Simulation summary

* aqueous [CoCl$_6$]³⁻ ion, six-coordinate octahedral, total spin 0: B3LYP-D4/C-PCM with no outer waters (remark: a closed shell was kept, though an open one is lower) r(Co–Cl) 2.336 Å